Compound  Case  Theory  Remark  Result
junction between InxAl1−xP (x = 0.6875) and Ge grown on Ge(110)  -  HSE06+SOC  -  VBM of the first layer relative to the second layer -1.060 eV; calculated band gap E_g of the first layer 2.003 eV; calculated band gap E_g of the second layer 0.716 eV
Fm-3m PtIn2(110) on P-3m1 Rb2PtC2(11-20)  -  r²SCAN+rVV10  this method failed a lab check: work of separation  work of separation W_sep 0.83 J/m²
ScPd2Ga deposited on 4H-SiC(0001)  -  r²SCAN with HSE06 band edges  this method failed its lab check  n-type barrier height 1.62 eV; p-type barrier height 1.52 eV
TiN(001)/InP(001) heterojunction with Se replacing P at the interface  areal density 1.43 × 10¹⁴ cm⁻²  DFT-HSE06  the Fermi level reaches a band edge; a lone dopant may differ; an idealized interface; the same calculation in r2SCAN failed its lab check on Si and Ge  Schottky barrier height for electrons 0.26 eV; Φ_Bp 1.09 eV
interface between amorphous La0.6Mg0.4O0.79N0.34 and GaN  -  r²SCAN with hybrid band edges  a learned potential made the glass  valence band offset (VBO, barrier for holes from the semiconductor into the insulator) -0.814 eV
interface between amorphous SixTi1−xO2 (x = 0.6) and Ge  -  dielectric-dependent PBE0  a learned potential made the glass; this method failed its lab check  calculated forbidden gap width of the dielectric 7.066 eV
β-Al0.25In0.25Ga1.5O3/β-Al0.5Ga1.5O3 on β-Al0.5Ga1.5O3(010)  -  a dielectric-dependent hybrid+SOC  -  CBM of the second layer relative to the first layer 0.522 eV; calculated band gap E_g of the first layer 5.059 eV; calculated band gap E_g of the second layer 5.583 eV
Mo3Ag/amorphous Al2O3 stack  -  DFT-r2SCAN  a learned potential made the glass  workfunction of the detached gate metal 3.959 eV; W_sep (unrelaxed) 1.067 J/m²